* monoclinic HfO2 [P21/c], F on O's site next to a vacancy of O, charge 0, spin 1/2, on the O site with 4 Hf at a mean 2.20 Å and the O site with 3 Hf at a mean 2.08 Å, about C1 symmetry, nucleus: Hf with 6 O at 2.04 to 2.25 Å, 3.29 Å from the atom with the most spin: r2SCAN on HSE06 geometries (remark: hardly checked against measurements for such a metal; the orbital term is left out, and may be large; the isotropic part lacks core polarization) isotropic ¹⁷⁷Hf hyperfine coupling a 48.4 MHz, axial ¹⁷⁷Hf hyperfine coupling b (A∥ = a + 2b) 4.63 MHz